gaseous CI2, name: diiodomethylene / G0W0@ωB97X-D3(BJ)//ωB97X-D3(BJ) / binding energy of occupied level 7, counted from the highest, with levels of like energy grouped: 17.7 eV
dissociation of PCl$_{2}$(NiPr$_{2}$) into PCl(NiPr$_{2}$) and Cl in the gas phase / B2GP-PLYP-D3(BJ)//ωB97X-D3(BJ) (remark: not checked against measurements) / BDE at 0 K: 3.45 eV
zinc blende GaN with Sb on 16.7% of the cation sites, stress-free, one quasi-random Ga40Sb8N48 cell / DFT (r2SCAN) (remark: not checked against measurements; sensitive to the k-mesh or electronic state) / ΔE relative to wurtzite: 4.8 meV per formula unit
reaction [Fe(H$_{2}$O)$_{6}$]²⁺ + C$_{10}$H$_{12}$N$_{2}$O$_{8}$⁴⁻ = [Fe(C$_{10}$H$_{12}$N$_{2}$O$_{8}$)]²⁻ + 6 H$_{2}$O in water, ligand, in any protonation state: ethylenediaminetetraacetate / PBE0-D3(BJ)/SMD//B3LYP-D4 with 12 explicit outer waters (remark: the same calculation in ωB97M-V/SMD missed its lab check; the method's mean absolute error on like measurements is 3.3 log units) / log K for binding at 25 °C: 33.3
surface step ZrCl₄* + AlCl₂* → AlCl₃* + ZrCl₃* at the Al-terminated (110) facet of D0_23-type ZrAl₃ / rev-vdW-DF2 (remark: this method puts whole depositions too far uphill) / reaction energy for separately adsorbed reactants and products: 0.49 eV
TiO$_{2}$(101) (anatase, clean surface), surface Ti atom (bonded to 5 O, and to N of the adsorbate; 0.7 Å below the adsorbate-free surface's top heavy atom) beside the adsorbed product of the step Hf(NMe2)3* → Hf(NMe2)2* + NMe2* (earlier: Hf(NMe2)4 dissociates at its bond to NMe2), coverage 0.86 per nm² / r2SCAN ΔSCF on r2SCAN+rVV10 geometries (remark: its lab check passed, but had no case like this; the product may have lower forms; less sure, as electrons probably drifted into a level that the hole pulls down; less sure for a transition metal in a compound) / Ti 2p3/2 BE shift from the substrate signal: -0.57 eV / final-state component of the Ti 2p3/2 CLS (referenced to the substrate line): -0.13 eV
reaction Al(C2H5)3* → Al(C2H5)2* + C2H5* on Al/Ni-terminated NiAl(110) precovered with 2.4 dmap per nm², 1.64 nm² cell, dmap: 1-dimethylamino-2-propoxide / r2SCAN+rVV10//rev-vdW-DF2 (remark: the same calculation in rev-vdW-DF2 missed its lab check on clean surfaces' barriers; it may split as it lands; the layer has a lower arrangement that the search missed; the saddle has no imaginary mode on a rigid slab) / transition-state energy relative to the adsorbed reactant: 0.56 eV
H-covered diamond(111), neutral N atom on C's site, 0.88 nm² cell / r2SCAN+rVV10 (remark: this method missed its lab check; a carrier lies partly on the slab's underside; a state is metallic, and so sensitive to the k-mesh; includes a rearrangement of the surface; may include the trapping of the dopant's carrier) / segregation energy from the eighth atomic layer to the second atomic layer (negative if favourable): -0.22 eV / segregation energy from the eighth atomic layer to the third atomic layer (negative if favourable): -0.59 eV
uncovered (110) face of molybdenum, C atom (bonded to H and 2 C, and to Mo of the surface; one of 2 alike) of intact adsorbed CoCp2, coverage 0.89 per nm² / PBEsol ΔSCF on r2SCAN+rVV10 geometries (remark: not checked against measurements; partly dissociated, with a bond stretched by over 18%) / work-function-corrected C 1s binding energy shift vs. C with 4 bonded H neighbours in CH$_{4}$ vapour (Φ of the adsorbate-free surface added): -2.28 eV
the reaction MoH2Cp2* → MoH2(cyclo[CCHCHCHCH])(Cp)* + H* on Si-terminated tetragonal MoSi2(112) precovered with 4.8 CH3 per nm², 1.65 nm² cell / harmonic transition-state theory on RPBE//rev-vdW-DF2 (remark: may be too fast, as any rise to the separated fragments isn't counted) / log10 γ (reaction probability per gas-phase collision with the surface, no blocking by the layer, 300 °C): -36.9
β-Ga2O3 (space group C2/m), C on O's site next to interstitial Li, charge +1, on the O site with 3 Ga at 1.84 to 1.94 Å, atom: C with 1 O at 1.60 Å and 3 Ga at 1.93 to 1.98 Å, part of the defect / r2SCAN ΔSCF (remark: such values missed their lab check; less sure, as charge may have moved towards the hole) / C 1s BE shift referenced to the C_i defect with charge +4: -7.86 eV / C 1s XPS shift due to final-state effects (referenced to interstitial carbon in the +4 charge state): -0.93 eV
GaN(0001) surface with Cl at three-quarter coverage with respect to the top Ga layer, recoil ejection of GaCl from the surface, kick along the outward normal to the group GaCl as a whole with ligands that it shared with its neighbours, which has 3 Ga-N, 1 Ga-Cl and 1 Cl-Ga bonds to the surface and whose Ga lies 2.12 Å below the highest atom, 1.05 nm² cell at 0 K / DFT (r2SCAN) (remark: not checked against measurements) / neutral GaCl removal energy at frozen geometry: 7.63 eV
non-crystalline Ga-Zn oxide of metal composition Ga:Zn = 1:5, Zn atom (bonded to 4 O; 2.51 Å from the defect) at interstitial H (charge +1; as a hydroxyl; nearest metals Zn at 2.3 Å, Zn at 2.5 Å, Zn at 2.5 Å, Zn at 2.6 Å and Zn at 2.7 Å) / DFT (r2SCAN) (remark: not checked against measurements; a learned potential made the glass; without the cell's charged background, about 0.2 eV higher per unit of positive charge; with the core hole its sign may differ) / initial-state contribution to the Zn 1s binding energy shift from the average over Zn atoms in the defect-free film: -0.19 eV / initial-state Zn 1s core-level binding energy shift relative to the same atom in the defect-free structure: 0.27 eV
SiH$_{3}$N(CH$_{3}$)$_{2}$(ads) → SiH$_{2}$N(CH$_{3}$)$_{2}$(ads) + H(ads) on TaSi$_{2}$(10$\bar{1}$2) (Si termination, Si precoverage 11.8 nm⁻²), 1.53 nm² cell / harmonic transition-state theory on optB88-vdW//rev-vdW-DF2 (remark: the same calculation in rev-vdW-DF2 missed its lab check on clean surfaces' barriers; the saddle has no imaginary mode on a rigid slab; may be too fast, as any rise to the separated fragments isn't counted) / log10 k$_{f}$(200 °C) in s⁻¹: 4.7 / log10 k$_{f}$(300 °C) in s⁻¹: 5.9 / log10 k$_{f}$(400 °C) in s⁻¹: 6.8 / base-10 logarithm of the reactive sticking coefficient at 300 °C: -2.9
hydroxylated α-Al$_{2}$O$_{3}$(0001) (15.3 bridging OH/nm²), band of the symmetric Mo-F stretch of F bonded to Mo (one mode per cell) at the reacting site after the step O-H* + O-MoF5* → (O)2MoF4* + HF (earlier: MoF6 binds at O-H and loses F as HF), 1.4 nm² cell / rev-vdW-DF2 (remark: the product may have lower forms) / average bond length for the stretching mode: 1.899 Å
In-Ga-Zn oxide (amorphous, 2:1:3 metal atomic ratio), O atom (of those within 4 Å) whose 1s level changes most at an O vacancy (charge +2) / r2SCAN with half a core hole (remark: such values missed their lab check; a learned potential made the glass; some sites include a lasting rearrangement of the glass) / mean shift of the O K-edge absorption onset for the 3 sites coordinated by 3 In and 1 Zn, relative to the same atom in the defect-free structure: -0.26 eV / ΔE$_{onset}$(O K-edge), defect minus pristine at the same atom, mean of 5 sites bonded to 1 In, 1 Ga and 2 Zn: -0.24 eV / mean shift of the O K-edge absorption onset for the 7 sites coordinated by 1 In and 3 Zn, relative to the same atom in the defect-free structure: -0.25 eV / site-averaged oxygen K-edge X-ray absorption centroid shift (30 sites, each referenced to the same atom without the defect): -0.10 eV / shift of the intensity-weighted mean energy of the oxygen K-edge absorption from the same atom's defect-free value, minimum over 30 sites: -0.64 eV / O K-edge XAS center-of-mass shift relative to the same atom with no defect (top of the range over 30 sites): 0.49 eV